{"compound": "LaLu", "space_group": "No. 187", "system": "(11-20) face, 10.6 Å film", "method": "revPBE+D3(BJ)", "work function [eV]": 2.68}
{"compound": "titanium monosilicide", "space_group": "No. 65", "system": "(100) face, 10.9 Å film", "method": "LDA", "work function [eV]": 4.07}
{"compound": "BiGaNiZn", "space_group": "No. 156", "system": "(11-20) face, 8.1 Å film", "method": "LDA", "work function [eV]": 4.51}
{"compound": "carbon", "space_group": "No. 166", "system": "2D form, 2 layers", "method": "rev-vdW-DF2", "remark": "doubtful", "work function [eV]": 4.42, "lab value": "C (graphene): work function 4.5 eV (monolayer, pristine, undoped)"}
{"compound": "HfSeTe", "space_group": "P3m1", "system": "sheet, 5 layers", "method": "PBE+D3(BJ)", "work function [eV]": 4.86}
{"compound": "S2Se2SnZr", "space_group": "No. 10", "system": "2D form, 2 layers", "method": "PBE+rVV10L", "work function [eV]": 6.12}
{"compound": "ZrTiNbN3", "space_group": "Imm2", "system": "(010) surface, 8.9 Å film", "method": "PBEsol", "work function [eV]": 2.75}
{"compound": "Au2Ca2Pb", "space_group": "No. 127", "system": "(100) face, 7.8 Å film", "method": "PBE", "work function [eV]": 2.66}